the gas-phase dissociation CH2FCF2⁻ (in loosely held pieces) → CH2FCF + F⁻, parent molecule: 1,1,2-trifluoroethyl radical
functional: ωB97M-V//ωB97X-D3(BJ)
remark: not checked against measurements
reaction energy for dissociation at 0 K: 3.39 eV

the reaction AlHF* → AlF* + H* on Al-terminated γ-TiAl(110)
functional: harmonic transition-state theory on optB88-vdW//rev-vdW-DF2
remark: the same calculation in rev-vdW-DF2 missed its lab check on barriers; no saddle was found on the path
log10(k<sub>f</sub>/s⁻¹) at 200 °C: 11.3
log10(k<sub>f</sub>/s⁻¹) at 300 °C: 11.7
log10(k<sub>f</sub>/s⁻¹) at 400 °C: 12.1
base-10 logarithm of the per-site reverse rate constant in s⁻¹ at 300 °C and unit coverages: 8.5

Ru(0001) with 4.0 Cl/nm² on the terrace, etch step *RuO3 + *Cl → RuO3Cl(g) (the Ru is an adatom, and takes Cl from the terrace), 1.01 nm² surface cell
functional: rev-vdW-DF2//r2SCAN+rVV10
remark: not checked against measurements; a structure isn't fully relaxed; the open-shell product is less sure
desorption energy of the gaseous product relative to its most stable adsorbed state found: 5.32 eV

HCOOH* dissociation to HCOO* + H* on O/Mo(110) with 6.2 O atoms/nm², surface cell area 1.12 nm²
functional: harmonic transition-state theory on optB88-vdW//rev-vdW-DF2
remark: the same calculation in rev-vdW-DF2 missed its lab check on clean surfaces' barriers; the layer rearranges into a higher form than its reference, and a lower one may exist; the barrier may be too high, as the path starts above the reactants' lowest state
log10(k<sub>f</sub>/s⁻¹) at 200 °C: 10.6
log10(k<sub>f</sub>/s⁻¹) at 300 °C: 11.3
log10(k<sub>f</sub>/s⁻¹) at 400 °C: 11.8

the gas-phase dissociative ionization e⁻ + SnH3(NHtBu) → SnH3⁺ + NHtBu + 2 e⁻
functional: r2SCAN-D4//ωB97X-D3(BJ)
remark: not checked against measurements
thermodynamic energy threshold E<sub>thr</sub> at 0 K: 10.36 eV

C migration along the Ti-terminated Rh(111)/TiN(111) coincidence interface, 16:13 surface unit cells, twist angle 13.9°, in-plane strain in TiN of -0.4% and -0.4%
functional: DFT-r2SCAN
remark: this method missed its lab check; an idealized interface; metastable, as the host can rebuild around the defect
energy of substitutional C relative to the lowest-energy C configuration there: 1.76 eV

monoclinic HfO<sub>2</sub>, C replacing Hf, direction-averaged, neutral vacancy-interstitial-type complex with carbon off-center, concentration 1x10^20 cm^-3
functional: PBEsol (partly with r2SCAN force constants) + T-matrix and Boltzmann transport
remark: the same calculation in r2SCAN missed its lab check; the host's anharmonic force constants fit less well than usual
decrease in the lattice contribution to the thermal conductivity at room temperature: 28 %
defect contribution to the thermal resistivity at room temperature: 30 m K/kW

surface-bound SiI<sub>3</sub>OCH<sub>3</sub> on silicon-terminated NbSi<sub>2</sub>(10-12)
functional: optB88-vdW//rev-vdW-DF2
remark: the same calculation in rev-vdW-DF2 missed its lab check on binding energies
harmonic Gibbs free energy of adsorption at 10 Pa and 200 °C: 0.54 eV
harmonic Gibbs free energy of adsorption at 10 Pa and 300 °C: 0.83 eV
harmonic Gibbs free energy of adsorption at 10 Pa and 400 °C: 1.11 eV

Fe + Pb system (two neutral atoms in free space), lowest-energy state found, separate α and β spatial orbitals
functional: scalar-relativistic ωB97M-V
remark: unlike r2SCAN's
N↑ − N↓ at 0.4 Å separation: 0.00

rutile GeO<sub>2</sub>, oxygen divacancy, net charge 0 e
functional: DFT-r2SCAN
remark: the vacancy's electrons may be shared out unevenly
Bader charge on a single Ge atom at 1.3 Å from the defect centre: 1.49 e
Bader charge on a single Ge atom at 1.4 Å from the defect centre: 1.55 e
mean QTAIM charge q(O) of 2 atoms 2.3 Å from the centre of the defect: -1.27 e
mean QTAIM charge q(O) of 2 atoms 2.4 Å from the centre of the defect: -1.29 e
Bader charge on a single Ge atom at 3.1 Å from the defect centre: 2.17 e
Bader charge on a single O atom at 3.1 Å from the defect centre: -1.28 e

bare NiAl(110), reaction MoO2Cl2 → MoOCl2* + O*, 0.92 nm² cell
functional: RPBE//r2SCAN+rVV10
remark: r2SCAN+rVV10 missed its lab check on barriers; a structure isn't fully relaxed; other bonds change too
reaction barrier from the adsorbed state: 0.66 eV

bare W(110), reaction [C5H13O2Si]* + Hf(OtBu)4 → OtBu* + [C5H13O2Si]Hf(OtBu)3* (Hf(OtBu)4 = tetrakis(tert-butoxo)hafnium) at a full inhibitor layer of trimethoxy(propyl)silane (bound by Si(nPr)(OMe)3 → SiC5H13O2* + CH2O* + ½ H2; 2.0 per nm²), 1.48 nm² cell, gas at 10 Pa
functional: transition-state theory on r2SCAN+rVV10
remark: not checked against measurements; from a constrained structure, not a true saddle; with estimated vibrations
log10 of the pre-exponential factor for the reaction from the adsorbed state in s⁻¹ at 250 °C: 9.7
common logarithm of the forward reaction rate coefficient (per second, from the adsorbed state) at 250 °C: -41.2

aqueous oxidation of the Si-H bond of Si(OH)-H on an edge of a ten-atom cage cut from silicon and capped with H, as on a (100) face (a cluster model of silicon) by H2O2, extra explicit H2O: 3, etchant: 1 mol/L, reaction type: multistep oxidation
functional: PBE0-D3(BJ)/SMD//B3LYP-D4
remark: this method missed its lab check
activation free energy at 25 °C (largest rise from the reactants or any earlier minimum): 102.6 kJ/mol
log10 of the per-bond transition state theory rate in s⁻¹ at 25 °C in 1 M etchant: -5.2

the reaction SiI* → I* + Si* on Si-terminated hexagonal MoSi2(10-11)
functional: harmonic transition-state theory on RPBE//rev-vdW-DF2
remark: the barrier may be too low, as DFT didn't follow the whole path
log10(k<sub>f</sub>/s⁻¹) at 200 °C: 7.5
log10(k<sub>f</sub>/s⁻¹) at 300 °C: 8.4
log10(k<sub>f</sub>/s⁻¹) at 400 °C: 9.0

Si(100)-(2×1) with the dangling bond of every dimer atom saturated by one Cl, C atom (in CH3AlCl; bonded to 3 H and Al) of reacted AlMe2Cl (split into CH3AlCl2 (with Cl from the slab, with no bond to the surface) and CH3 (on Si)), areal coverage of 0.85 per square nanometer
functional: PBEsol ΔSCF on r2SCAN+rVV10 geometries
remark: not checked against measurements; other products may be lower
C 1s core-level shift (CLS) referenced to C coordinated by 3 H and Al in the free AlMe2Cl molecule: -0.90 eV

gas-phase reaction Ru(dmbd)(CO)2 + Si(NH2)4 → RuH(NHSi(NH2)3)(dmbd)(CO)2, second reactant: a molecular model of an amino group; surface modeled: silicon nitride; dmbd: 2,3-dimethylbutadiene
functional: ωB97X-D3(BJ)
activation entropy ΔS‡ at 298 K and 1 bar for the singlet pathway from isolated reactants: -184.4 J/(mol K)
change in zero-point energy on going from the free reactants to the singlet transition state: -7.6 kJ/mol

anyuiite (AuPb<sub>2</sub>), cell and coordinates from the r²SCAN meta-GGA
functional: r2SCAN + spin-orbit coupling + Boltzmann transport with a constant mean free path
remark: not checked against measurements
transverse orbital magnetoresistance Δρ/ρ at Bλ = 100 T nm (averaged over three axes): 1.6 %
transverse orbital magnetoresistance Δρ/ρ at Bλ = 1000 T nm (averaged over three axes): 45 %
relative resistivity change from orbital motion in a longitudinal magnetic field, averaged over three axes at Bℓ = 100 T nm: 0.98 %
relative resistivity change from orbital motion in a longitudinal magnetic field, averaged over three axes at Bℓ = 1000 T nm: 25 %

a-Al<sub>2</sub>O<sub>3</sub>/bixbyite In<sub>2</sub>O<sub>3</sub>(001), O atom (bonded to 4 In at 2.13 to 2.23 Å; 7.5 Å into the bixbyite In2O3 from the interface) in a stack
functional: DFT-HSE06
remark: one small model of the interface
IAO partial charge on O in the ground state: -0.81 e

gas-phase dissociation ZnCl(NEt2)⁻ → Zn(NEt2) + Cl⁻
functional: ωB97M-V//ωB97X-D3(BJ)
remark: not checked against measurements
reaction energy for dissociation at 0 K: 1.52 eV

gas-phase dissociative ionization e⁻ + SnH3(NMe2) → SnH2(NMe2)⁺ + H + 2 e⁻
functional: CCSD(T)//ωB97X-D3(BJ)
remark: not checked against measurements
thermodynamic energy threshold E<sub>thr</sub> at 0 K: 9.59 eV

the aqueous reaction H2O + Si(OH)(PH2)(SiH3)2 → Si(OH)2(PH2)(SiH3) + SiH4, undissociated molecules at 1 mol/L in pure water, no explicit solvent
functional: r2SCAN-D4/SMD//B3LYP-D4
remark: checked against only a few measurements
Δ<sub>r</sub>G(25 °C): -99.3 kJ/mol

In-Ga-Zn oxide (amorphous, 1:1:4 metal atomic ratio), O atom (bonded to 1 Ga and 2 Zn; 3.29 Å from the defect) at an O vacancy holding one H (charge +1; as H on metal; the missing O was bonded to 4 Zn; nearest metals Zn at 1.9 Å, Zn at 2.1 Å, Zn at 2.4 Å, Zn at 2.8 Å and Zn at 2.9 Å)
functional: LAK on r2SCAN geometries
remark: such values missed their lab check; a learned potential made the glass
¹⁷O C_Q: -3.59 MHz

Mo(NH<sub>3</sub>)Br<sub>2</sub>/β-Mo<sub>2</sub>N(001) (mixed Mo/N termination)
functional: rev-vdW-DF2
remark: some starts fell apart, so it may be short-lived
shortest bond from adsorbate Mo to surface Mo: 2.25 Å
d(Br_ads–Mo_surf), shortest: 2.64 Å
internal Mo-Br bond length of the adsorbate: 2.60 Å
internal Mo-N bond length of the adsorbate: 2.27 Å
longest intra-adsorbate N-H bond length: 1.03 Å

Pca2_1 ZrO<sub>2</sub> (010) slab in vacuum (6 cation layers), unpassivated surfaces, 1×2 lateral cell, c as the polar axis
functional: r2SCAN+rVV10
remark: not checked against measurements
tensile (+) or compressive (−) surface stress along the cell's 5.08 Å axis: -2.11 N/m
surface stress component perpendicular to the 5.08 Å axis (positive in tension): 2.92 N/m
absolute off-diagonal component of the surface stress tensor, with one axis along the 5.08 Å cell edge: 0.21 N/m

GaN (space group P6<sub>3</sub>mc), γ-line for a rigid shift of 1/3[-12-10] on the (10-10) plane, interlayer gap 1.79 Å at the cut, pre-compressed by 3% along the slip-plane normal, stress held constant and its work counted
functional: PBEsol on r2SCAN geometries
remark: not checked against measurements
unstable stacking-fault energy, relaxed only along the normal: 2555 mJ/m²

a-In-Ga-O (cation ratio In:Ga = 1:5), Ga atom (bonded to 6 O at 1.93 to 2.06 Å), undefected host, quenched structure no. 2
functional: r2SCAN with semicore states
remark: such values missed their lab check; a learned potential made the glass
⁷¹Ga NMR quadrupolar coupling parameter C_Q: -4.7 MHz

amorphous In-Ga-Zn oxide (In:Ga:Zn = 5:1:6), O atom (bonded to 2 In and 2 Zn; 3.46 Å from the defect) at an O vacancy (charge 0; the missing O was bonded to 2 In and 2 Zn; nearest metals Zn at 1.7 Å, In at 1.8 Å, In at 2.0 Å, Zn at 2.4 Å and Zn at 3.1 Å)
functional: DFT-r2SCAN
remark: such values missed their lab check; a learned potential made the glass
¹⁷O C_Q: 2.79 MHz
EFG asymmetry parameter η: 0.29

isolated Mo atom on suspended defect-free single-layer h-BN, strained 2% biaxially in tension
functional: rev-vdW-DF2 on r2SCAN+rVV10 geometries
remark: not checked against measurements; assumes that the spin changes freely
through-sheet diffusion barrier from where the atom lands: 4.53 eV

Ca + In system (two neutral atoms in free space), lowest state found, E(AB) − E(A) − E(B)
functional: scalar-relativistic MP2
remark: not checked against measurements
potential energy of interaction with the atoms 0.3 Å apart: 6706.7 eV
potential energy of interaction with the atoms 0.35 Å apart: 4517.8 eV
potential energy of interaction with the atoms 0.4 Å apart: 3171.9 eV
potential energy of interaction with the atoms 0.45 Å apart: 2301.8 eV
potential energy of interaction with the atoms 0.5 Å apart: 1718.3 eV
potential energy of interaction with the atoms 0.6 Å apart: 1001.6 eV

gaseous Ni(vtms)(CO)2, name: dicarbonyl(vinyltrimethylsilane)nickel
functional: ωB97X-D3(BJ)
ZPVE: 4.696 eV

InGaZnO<sub>4</sub> (amorphous, low density, 4.75 g/cm³), O atom (bonded to 2 In, 1 Ga and 1 Zn at 1.92 to 2.29 Å), undefected host, quenched structure no. 1
functional: DFT-r2SCAN
remark: such values missed their lab check; a learned potential made the glass
¹⁷O C_Q: -2.25 MHz
EFG asymmetry parameter η: 0.36

Gd-doped wurtzite Al<sub>0.83</sub>Sc<sub>0.17</sub>N with Gd on 16.7% of cation sites, no applied stress, one SQS realization with cell contents Al<sub>32</sub>Sc<sub>8</sub>Gd<sub>8</sub>N<sub>48</sub>
functional: r2SCAN+rVV10
(Z*<sub>11</sub> + Z*<sub>22</sub>)/2 of Al, mean, with axis 3 along c: 2.64 e
mean transverse (Born) effective charge Z*<sub>T</sub> of Al for displacement and polarization along c: 2.72 e
(Z*<sub>11</sub> + Z*<sub>22</sub>)/2 of Gd, mean, with axis 3 along c: 3.18 e
mean transverse (Born) effective charge Z*<sub>T</sub> of Gd for displacement and polarization along c: 3.34 e
(Z*<sub>11</sub> + Z*<sub>22</sub>)/2 of Sc, mean, with axis 3 along c: 3.10 e
mean transverse (Born) effective charge Z*<sub>T</sub> of Sc for displacement and polarization along c: 3.32 e